Al2AsP [P-4m2, tetragonal]; GGA-PBE; bulk elastic modulus: 75 GPa
face-centered cubic elemental magnesium; GGA-PBEsol; bulk elastic modulus: 37 GPa; vs measured: Mg (P63/mmc): bulk modulus = 35.6 GPa (isothermal)
ZnGeAs2 (zinc germanium diarsenide) [P-4m2, tetragonal]; r²SCAN; bulk elastic modulus: 71 GPa
GeSi2C2Sn [P3m1, trigonal]; GGA-PBEsol; bulk elastic modulus: 117 GPa
La3Pd3As4 [I-43d, cubic]; MACE-MPA-0 (machine-learned potential); bulk elastic modulus: 69 GPa
PtRuGeSi [Pmc2_1, orthorhombic]; MACE-MPA-0 (machine-learned potential); bulk elastic modulus: 162 GPa
Rb2SrBaBr6 [P2_1/c, monoclinic]; SevenNet-0 (machine-learned potential); bulk elastic modulus: 14 GPa
GeAlAsSe [P4/mmm, tetragonal]; PET-OMat-S (machine-learned potential); bulk elastic modulus: 71 GPa
HfTiSiGe [Pm, monoclinic]; PET-OMat-S (machine-learned potential); bulk elastic modulus: 137 GPa
LiInTe2 (lithium indium ditelluride) [P3m1, trigonal]; GGA-PBEsol; bulk elastic modulus: 24 GPa
Cd2ZnS2Se [P3m1, trigonal]; GGA-PBE; bulk elastic modulus: 53 GPa
PtFeNi2 [R3m, rhombohedral]; PET-OMat-S (machine-learned potential); bulk elastic modulus: 195 GPa